{"formula": "amorphous InGaZnO₄ surface with 6.9 OH groups per nm²", "case": "band of the O-H stretch of hydrogen-bonded OH bonded to Ga and In (one mode per cell) at the reacting site after the step O-H* + TiCl4 → O-TiCl3* + HCl, 1.2 nm² cell", "xc": "rev-vdW-DF2", "remark": "such values missed their lab check in r2SCAN+rVV10; one small patch, and a learned potential made the glass; the product may have lower forms", "harmonic wavenumber [cm-1]": 3444}
{"formula": "Si(100)-(2×1), with one OH and one H on each dimer, and every OH on the same side of the row", "case": "O atom (in a molecule with no bond to the surface; bonded to S; accepting an H bond from O; one of 2 alike) of intact adsorbed MeSO3H, coverage 0.85 per nm²", "xc": "HSE06 ΔSCF on r²SCAN+rVV10 geometries", "remark": "its lab check passed, but had no case like this; the surface is metastable, as it has a lower form; at best metastable, as a reacted form is lower", "EB(O 1s) (adsorbate-free surface E_vac = 0, calibrated to one experimental line) [eV]": 537.20}
{"formula": "hafnium nitride", "sg": "No. 225", "case": "rhodium diffusing interstitially", "xc": "optB86b-vdW on r²SCAN geometries", "remark": "not checked against measurements", "migration barrier in all three dimensions [eV]": 0.83, "formation energy of the highest transition state for Rh migration, referenced to bulk Rh [eV]": 9.12, "energy of the true interstitial relative to the lowest-energy configuration, in which it occupies a host site [eV]": 0.58, "migration barrier for purely interstitial diffusion, without occupying a host lattice site [eV]": 0.25}
{"formula": "O(ads) on the (Si,Ti)-terminated (210) face of TiSi", "case": "axes b < c < a, the most weakly bound atom of an adsorbed layer of 10.3 O atoms/nm² (10 per cell), with the others left on the surface, most stable site", "xc": "rev-vdW-DF2", "largest shift in a host atom's position caused by all oxygen atoms in the cell [Å]": 0.82, "total host strain energy E_strain from all O atoms in the cell [eV]": 3.90}
{"formula": "cubic yttrium oxide", "sg": "No. 206", "case": "vacancy on the yttrium sublattice complexed with a substitutional nitrogen impurity at the oxygen site, charge -3, spin 1/2, on the Y site with 6 O at a mean 2.28 Å, about C1 symmetry, nucleus: O with 4 Y at 2.23 to 2.43 Å, 2.87 Å from the atom with the most spin", "xc": "r²SCAN on HSE06 geometries", "remark": "in a test radical the isotropic part was over 25% off the all-electron value", "isotropic hyperfine interaction with the oxygen-17 nucleus [MHz]": -5.23, "anisotropic ¹⁷O hyperfine coupling constant b (A∥ = a + 2b) [MHz]": -3.34}
{"formula": "alpha-alumina", "sg": "No. 167", "case": "hydrogen in an interstitial position complexed with a substitutional gallium impurity at the aluminum site, charge 0, spin 1/2, about C3 symmetry, nucleus: H with 1 Ga at 1.86 Å, 1 Al at 1.96 Å and 6 O at 2.02 to 2.07 Å, part of the defect and with the most spin", "xc": "DD-PBE0 on HSE06 geometries", "remark": "this charge is never the stable one", "¹H isotropic hyperfine coupling constant [MHz]": 1404, "T(¹H) (A∥ = A_iso + 2T) [MHz]": 8.10, "integrated spin magnetization in the atom's Voronoi volume [electrons]": 0.649}
{"formula": "SiO₂(101) (α-cristobalite, 4.9 single silanols/nm²)", "case": "band of the antisymmetric deformation of CH3 bonded to C (2 modes per cell) at the reacting site after the step O-MoCl4* + AlEt3 → O-MoEtCl3* + AlEt2Cl (earlier: MoCl5 binds at O-H and loses Cl as HCl), 1.6 nm² cell", "xc": "r²SCAN+rVV10", "remark": "not checked against measurements; the product may have lower forms", "out-of-plane IR intensity per cell [km/mol]": 0.2}
{"formula": "ZrO₂:Sc,Cl (Pbcn, Sc cation fraction 6.25%, Cl anion fraction 3.12%)", "case": "stress-free, one quasi-random Zr30Sc2O62Cl2 cell", "xc": "r²SCAN+rVV10", "remark": "not checked against measurements", "minimum pseudocubic lattice parameter [Å]": 5.042, "pseudocubic lattice parameter bpc, with apc ≤ bpc ≤ cpc [Å]": 5.219, "longest edge of the pseudocubic cell [Å]": 5.647}
{"formula": "hafnium", "sg": "No. 194", "case": "nickel on a lattice site", "xc": "r2SCAN", "μ(Ni) [μB]": 0, "defect relaxation volume [Å³]": -10.4, "d_min(Ni-Hf) [Å]": 2.67}
{"formula": "Ga-Zn-O in the amorphous phase (Ga:Zn at. ratio 1:5)", "case": "O atom (of a hydroxyl; neighbours Zn at 2.01 Å (which has 4 O), Zn at 2.04 Å (4 O), Zn at 2.24 Å (5 O); H at 0.987 Å; 0.99 Å from the defect) at interstitial H (charge -1; as a hydroxyl; nearest metals Zn at 2.3 Å, Zn at 2.3 Å, Ga at 2.4 Å, Zn at 2.4 Å and Zn at 2.6 Å)", "xc": "LAK ΔSCF on r²SCAN geometries", "remark": "a learned potential made the glass; it may ionize in a larger cell; metals trap two of the electrons, and in HSE06 such forms are almost never as stable as charge +1; without the cell's charged background, about 0.2 eV higher per unit of positive charge", "XPS chemical shift ΔEb of the O 1s level relative to its mean in the defect-free film [eV]": 1.07}
{"formula": "4H-SiC", "sg": "P63mc", "case": "S on C's site next to Si on C's site, 4H polytype, charge +2, C1 symmetry, local vibrational mode: the 2nd highest of 3, in a phonon gap", "xc": "RPBE at r²SCAN's lattice", "remark": "its lab check passed, but had no case like this", "harmonic wavenumber [cm-1]": 672}
{"formula": "MnCl₂ (101̄4)", "case": "reaction Mn* + en(g) → Mn(en)* (en = ethylenediamine) at a top Mn atom (originally bonded to 5 Cl), 1.58 nm² cell", "xc": "RPBE//r²SCAN+rVV10", "remark": "not checked against measurements", "ligand-uptake reaction energy [eV]": -0.78}